Computed values

At the r²SCAN+D3(BJ) level, Ga₅InTe₃Se₃ [Cm, No. 8] shows a harmonic mean of the directional hole effective masses of 0.420 mₑ.

At the DFT (r2SCAN) level, SnAu₂Mg₄ [R3̄m, No. 166] shows a calculated VBM–CBM gap of 0.00 eV.

At the DFT (r2SCAN) level, the point defect V(Ca) (q = 0) in CaKBr₃ [R3̄, No. 148] (30-atom cell, μi = μi(pure element)) shows an E_f of 9.38 eV.

According to SG4, the (1 1 0) surface of RhMo₂V₃ [P4/mmm, No. 123] (4.3-Å-thick slab) (remark: doubtful: it includes the strain energy of another functional's geometry) has a surface energy per unit area of 2.85 J/m2.

At the SevenNet-l3i5 (machine-learned potential) level, the point defect V(Mo) (q = 0) (next to 5 S and 1 Te) in a sheet of Mo₃S₅Te (27-atom cell, μi = μi(pure element)) shows an E_f of 4.37 eV.

At the hybrid DFT (HSE06) level, Ir₃Se₂Te₄ [C2/m, No. 12] (remark: doubtful: it includes the strain energy of another functional's geometry) shows a ΔHf of -0.48 eV/atom.

According to HISS, the (0 0 1) surface of NiTiSc [Pnma, No. 62] (11.0-Å-thick slab) has a work function of 2.70 eV.

According to vdW-DF2, the point defect I(Se) (next to 3 Mg and 1 Zn) in Zn₅MgS₄Se₂ [P3m1, No. 156] (site fraction 1/6) (remark: doubtful: it includes the strain energy of another functional's geometry) has an energy of substitution of 1.56 eV.

According to DFT (LDA), the point defect Zr(Ga) in spinel Ga₂ZnO₄ [Fd3̄m, No. 227] (site fraction 1/8) (remark: doubtful: it includes the strain energy of another functional's geometry) has an energy of substitution of -1.47 eV.

At the DFT (r2SCAN) level, Ni substituting for Pd in PdAu7 [Fm-3m] (1 in 4) shows a cell parameter a of 8.169 Å, a ⟨dNN⟩ (dopant site, 12-fold coordination) of 2.853 Å and a change in average atomic volume of -0.642 %.

At the PBE0@PBE level, the point defect Sn(Se) (q = 0) (8-fold site) in a sheet of SnW₂S₄Se₂ (27-atom supercell) (remark: doubtful) shows an electron affinity χ of 4.40 eV.

According to DFT (r2SCAN), Zr substituting for Ta in Ba3Ta2O8 [R-3m] (1 in 4) (remark: doubtful) has an energy of substitution of 2.81 eV.

According to DFT (r2SCAN), the point defect V(Cr) (q = 0) in AlCr₃FeMgO₈ [R3m, No. 160] (28-atom supercell) (remark: not the ground state) has an average outward relaxation of the first-neighbor shell around the defect of 0.161 Å and a largest displacement of a host atom of 0.207 Å.

At the hybrid DFT (HSE06) level, the (1 0 0) surface of LiRbCl₂ [P4/nmm, No. 129] (11.8-Å-thick slab) shows a calculated min. direct gap of 6.138 eV.

At the r²SCAN+SOC level, the (1 0 0) surface of InMg₅ [Amm2, No. 38] (6.5-Å-thick slab) shows a work function of 3.36 eV.

At the DFT (r2SCAN) level, Ca3NbVO8 [Cm] shows a crystal density of 3.594 g/cm^3, an average distance from each atom to its closest neighbor of 1.894 Å, a cell parameter a of 10.29 Å, a lattice constant b of 5.687 Å, a c lattice constant of 6.778 Å and an interaxial angle β in the conventional cell of 114.0 deg.

According to hybrid DFT (HSE06), the point defect Bi(Sb) (next to 4 Ga) in AlGa₅As₄Sb₂ [P3m1, No. 156] (site fraction 1/8) (remark: doubtful: it includes the strain energy of another functional's geometry) has an energy of substitution of 0.66 eV.

According to DFT-PBEsol, the point defect V(O) (q = 0) (site 2 of 4) in NiAgSO₄F [P1̄, No. 2] (32-atom supercell) (remark: doubtful: two programs disagree under PBEsol) has a calculated max. energy gap near EF of 0.758 eV.

According to DFT (r2SCAN), Al₈Cu₄Ca [I4/mmm, No. 139] has a cell parameter a of 8.772 Å, a c lattice constant of 5.100 Å, a crystal density of 4.317 g/cm^3, an average distance from each atom to its closest neighbor of 2.622 Å and a mean separation ⟨d⟩ between copper and its 10 closest neighbors of 2.602 Å.

At the DFT-PBEsol level, In₄MnMgSe₇S [Cm, No. 8] shows a volume of 24.8 Å3/atom.

According to mTASK, Ga₃FeMg₂ [Cmcm, No. 63] has a magnetic moment per atom of 0.39 μB/atom.

At the DFT-PBEsol level, the point defect Oᵢ (q = 0) in Ni₅Pt₂Fe [Cmmm, No. 65] (32-atom supercell) shows a DOS near EF (about ±0.4 eV) of 1.242 states/eV per atom, a spin polarisation of the electronic states near the Fermi level of -38.64 % and a highest spin magnetic moment among all atomic sites of 2.900 μ_B.

At the WC level, the point defect Br(B) in hexagonal TiB₂ (site fraction 1/16) shows a DOS near EF (about ±0.4 eV) of 0.379 states/eV per atom.

At the TM level, the (1 0 0) surface of SnRh₂Y [I4/mmm, No. 139] (11.1-Å-thick slab) shows a DOS near EF (about ±0.2 eV) of 0.425 states/eV per atom.